Calculated properties

With r2SCAN meta-GGA, we obtain for As2 Fe2 Sr1 (I4/mmm) a maximum local magnetic moment of 2.86 μ_B, a spontaneous magnetization of 0.00 T, a Fermi-level spin polarization magnitude of 0.00 % and a ferromagnetic stabilization energy relative to the lowest competing magnetic order of -226 meV per magnetic atom. In the lab, it shows an ordered moment of 0.94 μB (for Fe).

With r2SCAN meta-GGA, we obtain for Cu3 O6 W1 (Pa$\bar{3}$) a maximum local magnetic moment of 0.62 μ_B, a spontaneous magnetization of 0.00 T and a ferromagnetic stabilization energy relative to the lowest competing magnetic order of -19 meV per magnetic atom.

Calculations on C6 Mn1 W5 (P$\bar{6}$2m) with r2SCAN meta-GGA yield a maximum local magnetic moment of 0.95 μ_B, a spontaneous magnetization of 0.00 T, a Fermi-level spin polarization magnitude of 0.00 % and a ferromagnetic stabilization energy relative to the lowest competing magnetic order of -5 meV per magnetic atom.

With r2SCAN meta-GGA, we obtain for Bi1 Cu4 Na2 O8 (P2/c) a maximum local magnetic moment of 0.58 μ_B, a spontaneous magnetization of 0.00 T and a ferromagnetic stabilization energy relative to the lowest competing magnetic order of -24 meV per magnetic atom.